LaCo9Si4 in I4/mcm, (101) surface by GGA-PBEsol → surface energy per unit area 2.48 J/m2
AlGe3N5 in Cmc21 by r²SCAN → ρ 4.84 g/cc, energy relative to the most stable decomposition products 101 meV/atom, energy of cohesion 4.74 eV/atom
copper(II) arsenate in P-1 by r²SCAN+U → largest atom-resolved magnetic moment 0.74 μB, Js 0.00 T, ferromagnetic stabilization energy relative to the lowest competing magnetic order -13 meV per magnetic atom
Ta3Sc in P4/nmm by r²SCAN → total magnetic moment per atom 0.00 μB per atom
CaMn2Co5 in Cmcm by r²SCAN (remark: the magnetic order is undecided) → largest atom-resolved magnetic moment 3.44 μB, Js 1.51 T, magnitude of the spin polarization at the Fermi level 34 %, ferromagnetic stabilization energy relative to the lowest competing magnetic order 0.0 meV per magnetic atom
Ca4MgCdNiS7 in R3m by r²SCAN → average volume per atom 20.5 Å3/atom
Cu2NbO4F in C2 by r²SCAN → average volume per atom 11.4 Å3/atom
Al2BeTeSe3 in P1 by r²SCAN+rVV10 → average volume per atom 23.8 Å3/atom
In3AgCu2 in P2_1/c by r²SCAN → total magnetic moment per atom 0.00 μB per atom
Nb2RhO7 in P1 by r²SCAN+rVV10 → formation energy per atom -2.22 eV/atom
CoFeSb in F-43m by r²SCAN → calculated band-gap energy 0.00 eV
MnP-type iron(II) sulfide in Pnma by HSE → calculated band-gap energy 0.89 eV; vs measured: FeS (P-62c): band gap = 0.1 eV (p-type)
zirconium tetrafluoride in Cmme, (001) slab by r²SCAN+rVV10 → surface energy per unit area 0.23 J/m2
molybdenum tribromide in Fddd by r²SCAN+U+rVV10 → calculated smallest valence-to-conduction band separation at the same k-point 3.22 eV
Pd5Te4 in P321 by r²SCAN+rVV10 → total magnetic moment per atom 0.00 μB per atom
BaSO4 in I-4 by r²SCAN → total magnetic moment per atom 0.00 μB per atom